r2SCAN molecular dynamics predicts that the recoil ejection of H from the surface of Si(110) with one H on every top Si atom and 9.6 per nm² of further H added (single trajectory, topmost H bonded to 1 surface Si atom and given 3.933 eV of kinetic energy along the outward normal, 1.25 nm² supercell, T = 0 K) has a hydrogen height increase Δh at 2.07 fs of 0.53 Å, a hydrogen height increase Δh at 4.78 fs of 1.05 Å, a hydrogen height increase Δh at 8.86 fs of 1.57 Å and a hydrogen height increase Δh at 14.74 fs of 2.07 Å.
HSE06 hybrid DFT gives N_B in BN [F-43m, No. 216] (charge +1, spin 1/2, about C3v symmetry, nucleus: B with 4 N at 1.55 to 1.57 Å, 2.8 Å from the atom with the most spin, mean of 3 alike) (remark: in a test radical the isotropic part was over 25% off the all-electron value) an isotropic component of the boron-11 hyperfine interaction of 0.13 MHz and a dipolar hyperfine coupling T of ¹¹B (A∥ = a_iso + 2T) of 0.82 MHz.